Computed values

The reaction Si-H + H2 → Si-H + H2 of one molecule with one Si-H bond in a-SiC:H with 42 at.% H (modeled as Si40C44H60) (one site selected for low TS energy, d(Si–H) = 1.49 Å, attacked Si with 1 H and 3 C neighbors, leaving H with 1 Si) was studied in r²SCAN on r²SCAN+rVV10 geometries (remark: the same calculation in r2SCAN+rVV10 missed its lab check on reaction energies; the glass is a bond-switching model; an exchange, so it measures only a rearrangement of the glass), where its E(reacted glass) + E(gas-phase by-product) − E(pristine glass) − E(gas-phase reactant) equals 0.00 eV. A Si atom (bonded to 4 C at 1.80 to 1.92 Å; 1.8 Å from the defect's centre; 1.3 Å into the 4H-SiC from the interface at the C face (000-1) of 4H-SiC) at a C dangling bond (backed by three Si) (charge -1; 0.8 Å into the 4H-SiC from the interface at the C face (000-1) of 4H-SiC) in a stack of model 4 of a 4H-SiC slab with SiO2-covered polar surfaces was studied in r²SCAN ΔSCF on HSE06 geometries (remark: atoms' shifts narrowly missed their lab check; one small model of the interface; the frozen core made Si's shifts 12% too large in test molecules), where its Si 2p chemical shift relative to the same atom in the absence of the defect equals -0.97 eV. the aqueous oxidation of the Si-H bond of SiH2F-H by H2O2 (3 further explicit waters, etchant at 1 mol/L, multistep oxidation) was studied in ωB97M-V/C-PCM//B3LYP-D4 (remark: this method missed its lab check; the change with temperature is unreliable), where its log10 of the reaction rate per bond in 1/s from the Eyring equation at 80 °C with 1 M etchant equals -3.4. Within HISS, a-In-Ga-Zn-O (In:Ga:Zn = 1:1:2) containing an H_i defect (realization no. 5 of the 162-atom cell) (remark: a learned potential made the glass; not checked against measurements) is found to have an energy below the CB edge at which the formation energies of the most stable +1 site and the most stable -1 site cross (hydride only for charge -1) of -0.53 eV and a (+1/-1) charge transition level below the conduction band minimum, between the most stable site of each charge state of -0.52 eV. near-interface V_O in a Hf0.5Zr0.5O2/SiO2/Si(001) heterostructure (2.2 Å deep in a-SiO2 from interface 1 with the top (001) surface of Si, 2-fold Si-coordinated site) was studied in hybrid DFT (HSE06) (remark: one site in one model), where its total spin moment in charge state +2 equals 0.00 μ_B and its shortest Si-Si distance across the vacancy in charge state +2 equals 4.00 angstrom. Within PBE0-D3(BJ), the gas-phase reaction GaH2(OEt) → GaH3 + MeCHO is found to have an imaginary frequency of the transition state (absolute value) of 461 1/cm, an interatomic distance between carbon and hydrogen in the transition state, for the bond that breaks of 1.840 angstrom, an interatomic distance between gallium and oxygen in the transition state, for the bond that breaks of 2.065 angstrom and a Ga-H distance of the forming bond at the TS of 1.646 angstrom. Within rev-vdW-DF2//r²SCAN+rVV10, diethyl sulfide adsorbed on SiOCH, modeled as methylated amorphous SiO2 with 2.8 Si-CH3 and 1.4 OH per nm² (supercell area of 1.45 nm²) (remark: not checked against measurements; one patch of a glass that a learned potential made; the slab may have a lower form) is found to have a molecular ΔE_ads (negative for binding) of -0.71 eV. Cu on a lattice site in cubic diamond (carbon) was studied in DFT (r2SCAN) (remark: this charge state isn't settled), where its Q_Bader(Cu), q = +1 equals 0.69 e. Within LAK on r²SCAN geometries, an O atom (bonded to 2 In, 1 Ga and 1 Zn; 3.23 Å from the defect) at interstitial H (charge -1; as a hydroxyl; nearest metals Ga at 2.4 Å, Zn at 2.6 Å, Ga at 2.6 Å, In at 2.7 Å and In at 2.9 Å) in a-InGaZnO4 obtained at a quenching rate of 3 K ps⁻¹ (remark: such values missed their lab check; a learned potential made the glass; metals trap two of the electrons, and in HSE06 such forms are almost never as stable as charge +1; includes a lasting rearrangement of the glass) is found to have a NQCC C_Q for ¹⁷O of 1.61 MHz. The reaction NH2(surface) + HCl(g) → Cl(surface) + NH3(g) on Cl-substituted AlN(0001) (9.0 NH2 replaced per nm², top Al initially 75% NH2-capped and 25% NH3-capped) (cell area 1.00 nm²) was studied in rev-vdW-DF2//r²SCAN+rVV10 (remark: not checked against measurements; the polar slab has an unscreened field), where its cumulative average reaction energy up to this coverage, starting from zero equals -0.67 eV and its mean energy change of the reaction on going from 6.0 nm⁻² to this coverage equals -0.34 eV. a single I dopant replacing a host atom 4.7 Å under the Al(111) surface was studied in r²SCAN+rVV10 on rescaled rev-vdW-DF2 geometries (remark: the same calculation in rev-vdW-DF2 missed its lab check on pure metals), where its substitutional formation energy E_f (μ_I from gaseous HI minus 1/2 H2, μ_Al from bulk solid Al) equals 2.99 eV. the decomposition of adsorbed Ta(CH3)2(NH3)Cl2 to adsorbed Ta(CH3)2(NH2)Cl2 and adsorbed H on the nitrogen-terminated (10-11) face of ε-TaN was studied in rev-vdW-DF2 (remark: this method puts whole depositions too far uphill), where its surface reaction energy ΔE, each adsorbate in its own cell equals -1.12 eV.